When the reaction CH3C(CH)O* + O* → CH3C(C)O* + OH* on Co(0001) is calculated with rev-vdW-DF2, the d(C–H) at the transition state for the bond being cleaved is 1.49 angstrom, the forming H-O bond distance at the TS is 1.23 angstrom, the rigid-slab imaginary frequency at the first-order saddle point, given as a positive number is 1552 cm⁻¹, the net charge on the adsorbate at the saddle point (Bader partitioning) is -1.64 e and the ZPE correction to Ea,fwd is -0.14 eV.

When C6H6(ad) → cyclo-CCHCHCHCHCH(ad) + H(ad) on ruthenium (10-15) is calculated with rev-vdW-DF2, the d(C–H) at the transition state for the bond being cleaved is 1.51 angstrom, the rigid-slab imaginary frequency at the first-order saddle point, given as a positive number is 805 cm⁻¹, the net charge on the adsorbate at the saddle point (Bader partitioning) is -0.61 e and the ZPE correction to Ea,fwd is -0.18 eV.

We ran rev-vdW-DF2 on the reaction CH2CHCCH2* + O* → CH2CHCCH* + OH* on Rh(211) and found that its d(C–H) at the transition state for the bond being cleaved is 1.37 angstrom, its forming H-O bond distance at the TS is 1.28 angstrom, its rigid-slab imaginary frequency at the first-order saddle point, given as a positive number is 1549 cm⁻¹, its net charge on the adsorbate at the saddle point (Bader partitioning) is -0.93 e and its ZPE correction to Ea,fwd is -0.13 eV.

When the reaction CH3CH2CH2* → CH3CH2CH* + H* on Si-terminated Mo3Si(110) is calculated with rev-vdW-DF2, the d(C–H) at the transition state for the bond being cleaved is 1.78 angstrom, the rigid-slab imaginary frequency at the first-order saddle point, given as a positive number is 827 cm⁻¹, the net charge on the adsorbate at the saddle point (Bader partitioning) is -0.96 e and the ZPE correction to Ea,fwd is -0.14 eV.